DFT results

[HSE06@PBE] Sn₇ZnO₈ (Cm): computed electronic band gap = 1.17 eV
[DFT (PBE)] MnCo2Ni (Pmma), +2% uniaxial strain along [010]: largest Mn–ligand distance in the first coordination shell = 2.529 Å, average Poisson strain = -0.515 %
[DFT (PBEsol)] PtAg₃ (Cmmm), in the CoAg₃ lattice: mean nearest-neighbor separation = 2.707 Å, ⟨dNN⟩ (Pt site, 14-fold coordination) = 2.892 Å
[DFT-LDA] CoCl₂ (cobalt(II) chloride), freestanding sheet, strained +3.6% along both in-plane axes: magnetic moment = 1.00 μB per atom